Simulation summary

Task: estimate the r2SCAN+rVV10 result for P42/nmc-phase ZrO2 whose cation sites are 3.12% Sr and whose O sites are 1.56% vacant, the vacancies compensating the dopant (+1% biaxial strain relative to the polar phase's (001) plane, lowest-energy orientation for this phase, one Zr31SrO63 SQS cell) (remark: the tetragonal cell is distorted, and is tetragonal only on average).
Answer: mean Bader charge of Sr 1.60 e, mean Bader charge of Zr 2.69 e and mean Bader charge of O -1.35 e

Q: What does r2SCAN+rVV10 give for P42/nmc-phase HfO2 whose cation sites are 3.12% Sr and whose O sites are 1.56% vacant, the vacancies compensating the dopant (+2% biaxial strain relative to the polar phase's (111) plane, lowest-energy orientation for this phase, one Hf31SrO63 SQS cell) (remark: the tetragonal cell is distorted, and is tetragonal only on average)?
A: The mean Bader charge of Sr is 1.60 e, the mean Bader charge of Hf is 2.73 e and the mean Bader charge of O is -1.37 e.

Q: What does r2SCAN+rVV10 give for tetragonal (P42/nmc) Hf0.5Zr0.5O2 with Sr on 3.12% of the cation sites and compensating vacancies on 1.56% of the O sites (clamped to the polar phase's (001) plane at -3% biaxial strain, in its own lowest orientation, one quasi-random Zr16Hf15SrO63 cell)?
A: The mean Bader charge of Sr is 1.59 e, the mean Bader charge of Hf is 2.72 e, the mean Bader charge of Zr is 2.69 e and the mean Bader charge of O is -1.36 e.

Q: What does r2SCAN+rVV10 give for Sr-substituted polar orthorhombic HfO2 with Sr on 6.25% of cation sites and 3.12% of the O sites vacant to compensate it ((111) film, equibiaxial strain +2%, one SQS realization, cell contents Hf30Sr2O62) (remark: the polar phase is strongly distorted)?
A: The mean Bader charge of Sr is 1.60 e, the mean Bader charge of Hf is 2.72 e and the mean Bader charge of O is -1.37 e.